- AlMoSr4O8 (No. 65): r2SCAN a 5.406 Å, lattice constant b 12.65 Å, c-axis lattice parameter 5.460 Å